With DFT-PBEsol, we obtain for a Siᵢ center in Ge-I (charge state +2) (remark: from a small supercell, whose images affect the defect strongly; the host's gap nearly or wholly closes in this functional) a stretching force constant between Si and Ge (the 4 nearest Ge) of 3.2 eV/Å² and a stretching force constant between Si and Ge (the 5th to 10th nearest Ge) of 1.4 eV/Å².